DFT results

* Mg4IrPdIn2 [P-6m2], neutral Ir vacancy, 32-atom cell, from the pure elements: r²SCAN+SOC (remark: doubtful: it includes the strain energy of another functional's geometry) formation energy 1.80 eV
* ZnInGeN3 [#4], neutral Zn on the Ge site, 36-atom simulation cell, with respect to the elemental phases: PET-OMat-S (machine-learned potential) formation energy 3.16 eV
* Zr4ZnN3 [#194], neutral missing Zr atom (6-fold site), 48-atom simulation cell, with respect to the elemental phases: r2SCAN formation energy 3.81 eV
* InGa4NAs4 [#8], neutral As on the Ga site (site 4 of 4), 30-atom simulation cell, with respect to the elemental phases: HSE06 (remark: doubtful: it includes the strain energy of another functional's geometry) formation energy 2.56 eV
* Ta2W5Mo [Pbam], neutral Ta vacancy, 32-atom cell, from the pure elements: MACE-MPA-0 (machine-learned potential) formation energy 4.32 eV
* Hf2ZrSn2Se10 [#2], neutral missing Sn atom, 30-atom simulation cell, with respect to the elemental phases: LDA (remark: doubtful: it includes the strain energy of another functional's geometry) formation energy 3.48 eV
* RuIn2BiO8 [#65], neutral missing O atom (next to 1 Bi, 1 In and 1 Ru), 24-atom simulation cell, with respect to the elemental phases: HSE06 (remark: doubtful: it includes the strain energy of another functional's geometry) formation energy 1.54 eV
* Zr2Pd3Te10 [P-1], neutral Te vacancy (site 1 of 5), 30-atom cell, from the pure elements: rev-vdW-DF2 (remark: doubtful: it includes the strain energy of another functional's geometry) formation energy 1.45 eV
* Mg6Ga5Al [Immm], neutral Mg vacancy (next to 2 Al, 6 Ga and 4 Mg), 36-atom cell, from the pure elements: r2SCAN formation energy 0.64 eV
* Ni3In2Bi [P-6m2], neutral Ni-on-Bi antisite, 36-atom cell, from the pure elements: MACE-MPA-0 (machine-learned potential) formation energy 0.57 eV
* NiTcBr6 [#162], neutral Br self-interstitial, 24-atom simulation cell, with respect to the elemental phases: MS-B86bl (remark: doubtful: it includes the strain energy of another functional's geometry) formation energy 2.36 eV
* K4Ag2SbBi [#38], neutral missing Bi atom, 32-atom simulation cell, with respect to the elemental phases: HSE06 (remark: doubtful: it includes the strain energy of another functional's geometry) formation energy 2.89 eV
* Hf3Zr2S8Te2 [#164], neutral missing S atom (site 1 of 4), 45-atom simulation cell, with respect to the elemental phases: HSE06+D3(BJ) (remark: doubtful: it includes the strain energy of another functional's geometry) formation energy 4.48 eV
* HfMn4Al [#216], neutral missing Hf atom, 24-atom simulation cell, with respect to the elemental phases: PET-OMat-S (machine-learned potential) formation energy 4.17 eV
* TaSi3C4 [#38], neutral Li interstitial, 32-atom simulation cell, with respect to the elemental phases: PBEsol formation energy 0.97 eV
* La2PdCu3Al4 [#115], neutral missing Cu atom (4-fold site), 40-atom simulation cell, with respect to the elemental phases: PET-OMat-S (machine-learned potential) formation energy 0.72 eV
* GaSb [#136], neutral missing Sb atom, supercell size: 32 atoms, chemical potential limit: Ga-rich: PBEsol (remark: doubtful) formation energy 2.29 eV
* Ca2RhIr3Sn4 [P-4m2], neutral Ir vacancy (4-fold site), 30-atom cell, from the pure elements: SG4 (remark: doubtful: it includes the strain energy of another functional's geometry) formation energy 0.62 eV
* MgCdZnSe3 [#8], neutral missing Mg atom, 36-atom simulation cell, with respect to the elemental phases: PBEsol (remark: doubtful) formation energy 4.72 eV
* TiCu2Al [#99], neutral missing Ti atom (site 3 of 3), 48-atom simulation cell, with respect to the elemental phases: LDA (remark: doubtful: it includes the strain energy of another functional's geometry) formation energy 3.26 eV
* Hf6NbC4N3 [Cm], neutral Hf vacancy (site 4 of 6), 42-atom cell, from the pure elements: PBEsol formation energy 8.86 eV
* Cs2Lu2Bi2S [I4/mmm], neutral Lu vacancy, 35-atom cell, from the pure elements: r2SCAN formation energy 3.02 eV
* Y3RhGe3 [#2], neutral Ge on the Rh site, 28-atom simulation cell, with respect to the elemental phases: PBEsol formation energy 1.32 eV
* CaMnSb2 [P4/nmm], neutral Mn-on-Sb antisite (4-fold site), 32-atom cell, from the pure elements: r²SCAN+rVV10 (remark: not the ground state) formation energy 2.45 eV
* HfTa2Nb2C5 [#166], neutral missing Nb atom, 40-atom simulation cell, with respect to the elemental phases: r2SCAN formation energy 5.51 eV
* CaGaI3 [C2/m], neutral Ca vacancy, 30-atom cell, from the pure elements: MACE-MPA-0 (machine-learned potential) formation energy 4.53 eV
* La2PdGe2 [#12], neutral H interstitial, 30-atom simulation cell, with respect to the elemental phases: r²SCAN+SOC (remark: doubtful: it includes the strain energy of another functional's geometry) formation energy -0.74 eV
* Nb5Fe4Si4 [#87], neutral missing Si atom, 26-atom simulation cell, with respect to the elemental phases: PBEsol (remark: doubtful) formation energy 4.18 eV
* RbK2H2F [#139], neutral missing F atom, 30-atom simulation cell, with respect to the elemental phases: HSE06 (remark: doubtful: it includes the strain energy of another functional's geometry) formation energy 6.28 eV
* Ca5MgGa2 [#69], neutral Ga on the Ca site (14-fold site), 32-atom simulation cell, with respect to the elemental phases: MACE-MPA-0 (machine-learned potential) formation energy 0.04 eV
* Ti2TaNbC4 [#166], neutral missing Ti atom, 32-atom simulation cell, with respect to the elemental phases: r2SCAN formation energy 6.73 eV
* MgTiPd14 [#123], neutral Mg on the Pd site (site 4 of 5), 32-atom simulation cell, with respect to the elemental phases: SCAN+rVV10 (remark: doubtful: it includes the strain energy of another functional's geometry) formation energy -1.15 eV